Simulation summary

compound & symmetry & method & volume [Å³/atom] \\
\hline
GeRh$_{2}$Zn & P4/mmm, #123 & SCAN & 13.4 \\